First-principles data

antifluorite Na2S (space group Fm-3m) / DFT (PBEsol) / lattice constant a 6.507 Å / density 1.882 g/cm³ / mean distance to the nearest neighbour 2.817 Å; vs experiment: a = 6.53 Å (fluorite, X-ray diffraction), density = 1.86 g/cm³ (298 K)
AgCuAl (space group P-3m1), on the lattice of PtCuAl / DFT (PBEsol) / density of states within about 0.2 eV of the Fermi level 0.217 states/eV per atom / Drude plasma energy (mean over directions) 8.101 eV / Drude plasma energy (in the basal plane) 8.356 eV / Drude plasma energy (along c) 7.565 eV / resistivity times mean free path, ρλ (mean over directions) 9.444 10⁻¹⁶ Ω m² / resistivity times mean free path, ρλ (in the basal plane) 8.883 10⁻¹⁶ Ω m²
PdIrYLa (space group F-43m) / DFT (PBEsol) / elastic Debye temperature 204.3 K
Ag3Nb (space group P4/nmm) / DFT (PBEsol) / energy of formation 0.2 eV/atom
ZnCd3Se4 (space group Amm2), under +3.6% shear between [010] and [100] / r2SCAN meta-GGA / lowest optical phonon at the zone centre (negative if imaginary) 33.49 cm⁻¹
Al2Ti5Mg (space group Cmmm) / DFT-LDA / density of states within about 0.4 eV of the Fermi level 1.028 states/eV per atom / energy of mixing from Ti3Al and Mg3Al in the I4/mmm structure 56.14 meV/atom
Fr6H2BrCl3 (space group Cm), -1.5% biaxial strain in the (100) plane / r2SCAN meta-GGA (remark: without LO-TO splitting) / top optical phonon 562 cm-1
FePd5 (space group P-62m) / SevenNet-l3i5 (machine-learned potential) / elastic constant C44 29.72 GPa / Poisson's ratio (Hill average) 0.375 / longitudinal speed of sound in a polycrystal 4.573 km/s / transverse speed of sound in a polycrystal 2.045 km/s / elastic Debye temperature 279.7 K